formula, space group, theory, ΔE_f [eV/atom]
Sc3Cu4Ge4, Immm, r²SCAN, -0.61
LiTl2MoF6, "Fm-3m, No. 225", r2SCAN+U, -2.57
NaTcO(AsO4), Pna21, r²SCAN, -1.64
ordered Hf0.75Zr0.25Os, "I4/mmm, No. 139", r²SCAN, -0.73